Within r²SCAN, potassium metagallate (KGaO2) (space group P6_3/mmc, no. 194) is found to have a static dielectric constant of 11.0. Ca3BBiO3 (space group P63/mmc) was studied in r²SCAN+D4, where its static dielectric constant equals 12.7. Within r²SCAN, CsYSTe (space group R3m, no. 160) is found to have a static dielectric constant of 12.2. Ca2Mg2SeS3 (space group Amm2, no. 38) was studied in LDA, where its static dielectric constant equals 21.8. Ra2LaSbO6 (space group R-3, no. 148) (+1.5% uniaxial strain along [11-20], other dimensions held) was studied in r²SCAN (remark: doubtful), where its static dielectric constant equals 26.0. Within PBEsol, SnSi3O8 (space group Pmmm, no. 47) is found to have a static dielectric constant of 15.8. Within LDA, CsICl6 (space group R-3m, no. 166) is found to have a static dielectric constant of 9.2. MgZn2C3N6 (space group C2/m, no. 12) was studied in PBEsol (remark: doubtful: it relaxed to a cell whose proportions differ from the given one's by over 8%), where its static dielectric constant equals 13.8. CsK4F5 (space group C2/m, no. 12) was studied in r²SCAN, where its static dielectric constant equals 6.5. BaPb2F6 (space group Immm, no. 71) (at 7.5 GPa) was studied in PBEsol, where its static dielectric constant equals 14.4. Within PBEsol, SrMgS2O8 (space group R-3, no. 148) is found to have a static dielectric constant of 9.4. InGaAl4P2As4 (space group Cm, no. 8) (+1% biaxial strain in the (100) plane) was studied in r²SCAN, where its static dielectric constant equals 11.2.